Mg₅Sb [Cmmm, no. 65], substitutional Mn impurity at the Mg site (site 2 of 3), substitution level 1/30
functional: r²SCAN+rVV10
density of states within about 0.4 eV of the Fermi level: 0.376 states/eV per atom
spin polarisation near the Fermi level: -1.52 %
net spin moment of the cell: 3.982 μB
largest spin moment on one atom: 4.281 μB

Ti5Sn3O [P63/mcm]
functional: HSE06
density of states within about 0.4 eV of the Fermi level: 0.482 states/eV per atom

NbS [P3̄m1, no. 164], substitutional Bi impurity at the Nb site, substitution level 1/18
functional: r²SCAN+SOC
density of states within about 0.4 eV of the Fermi level: 0.583 states/eV per atom

TiMoCu [P4/nmm], neutral Cu-on-Ti antisite, 24-atom cell
functional: vdW-DF3-opt1
density of states within about 0.4 eV of the Fermi level: 0.644 states/eV per atom